DFT results

ordered Mg₀.₅Zn₀.₅O (#187) was studied in DFT-PBE, where its lowest optical phonon at the zone centre (negative if imaginary) equals 192.9 cm⁻¹.